DFT results

- Cd4MgSe2Te4Zn in No. 156: DFT-PBE conduction-band effective mass 0.08 m_0
- Br2Pb in No. 62: DFT (LDA) conduction-band effective mass 0.37 m_0
- ordered Sn0.5Ge0.5Se in No. 11: SCAN conduction-band effective mass 0.22 m_0
- HgMgS2 in P3m1: PBE+D3(BJ) conduction-band effective mass 0.12 m_0
- KNaH2S2 in Pm: DFT-PBE conduction-band effective mass 0.39 m_0
- HfZrTi2O8 in P422: DFT-PBEsol conduction-band effective mass 2.98 m_0
- Y4HfTi2SnO14 in C2/m: DFT-r2SCAN conduction-band effective mass 1.73 m_0
- InSbSe3 in R3m: rVV10 conduction-band effective mass 0.25 m_0
- BN in No. 187, sheet, number of layers: 1: DFT (LDA) conduction-band effective mass 0.93 m_0
- ordered Mg0.25Zn0.75Te in No. 215: PBE+D3 conduction-band effective mass 0.11 m_0
- Mg2GeSiN4 in P21: DFT (LDA) conduction-band effective mass 0.32 m_0
- MoSe3TeW in No. 12: rev-vdW-DF2 conduction-band effective mass 0.54 m_0
- Ga2TeSe in P63mc, sheet, 2 layers: PBE+D3(BJ) conduction-band effective mass 0.14 m_0
- LaNbO8Si2 in No. 119: DFT-PBE (remark: doubtful) conduction-band effective mass 5.96 m_0
- AlBK2O6Zr in No. 160: DFT-r2SCAN conduction-band effective mass 0.52 m_0
- Ni2SiTeY2 in No. 160: DFT-PBE conduction-band effective mass 0.57 m_0